Calculated properties

At the GGA-PBE level, Ti3Co3B (Fd-3m) shows a net magnetic moment μ of 0.25 μ_B/atom. According to GGA-PBEsol, Mn6 O1 (#162) (+1% uniaxial strain along [0001]) has a DOS near E_F (about ±0.2 eV) of 1.182 states/eV per atom, an E_strain of 1.023 meV atom⁻¹ and a stress along the uniaxial loading direction (positive for tension) of 2.988 GPa. At the GGA-PBEsol level, Pt2GaAl2 (P3m1) (on the lattice of Ni2GaAl2) shows a DOS near E_F (about ±0.2 eV) of 0.156 states/eV per atom. According to HSE06@PBE, Bi1 F12 Li2 Sb1 (#2) has a calculated lowest direct bandgap of 5.028 eV. According to PBE+D3(BJ), a 2D form of Cl1 P1 Zn2 has a valence band maximum below the vacuum level of 4.19 eV. According to GGA-PBEsol, Al1 La2 O6 Sc1 (#123) (at 3 GPa) has a calculated lowest direct bandgap of 2.845 eV. At the GGA-PBE level, In2 N5 Sc2 Y1 (#166) (-1.5% biaxial strain in the (0001) plane, other dimensions held) shows a calculated lowest direct bandgap of 1.749 eV. According to HSEsol, Cd4 Se5 Zn1 (#119) (+1.6% uniaxial strain along [001], other dimensions held) has a calculated electronic band gap of 1.41 eV. According to DFT-LDA, Cd (Fm-3m) has a DOS near E_F (about ±0.2 eV) of 0.331 states/eV per atom, an elastic constant C11 of 113.8 GPa, an elastic constant C12 of 65.35 GPa and an elastic constant C44 of 0.13 GPa. According to GGA-PBE, As1 F5 In1 O1 (#12) (remark: doubtful: it includes the strain energy of another functional's geometry) has a formation energy of -1.93 eV/atom. At the HSE06@PBE level, a 2D form of As1 Br1 W1 shows a calculated lowest direct bandgap of 1.466 eV. According to PBEsol+SOC, Ge1 W1 (#187) has a DOS near E_F (about ±0.2 eV) of 0.298 states/eV per atom and a ⟨v_F⟩ of 4.466 10⁵ m/s.